B on Si's site with added H near the interface of nitrided SiO2 on 4H-SiC(11-20) (1.9 Å into the 4H-SiC from interface 1) was studied in HISS (remark: one site in one model; shallow levels aren't counted), where its favored charge state with the Fermi energy at the 4H-SiC VBM equals 1 e and its thermodynamically stable charge state with the Fermi level at the 4H-SiC CBM equals 0.00 e.